DFT results

Crystal & Method & Remark & Result \\
\hline
P3̄m1 TiSe₂(0001) on top of Fm3̄m PbF₂(111) & r2SCAN+rVV10 with HSE06 band edges & this method failed a lab check: a barrier's change between two metals on one substrate & EF − Ev at the interface 1.86 eV \\
V₂C/AlAs(110) metal-semiconductor junction & r2SCAN with HSE06 band edges & this method failed its lab check & Ec − EF at the interface 0.67 eV; EF − Ev at the interface 1.33 eV \\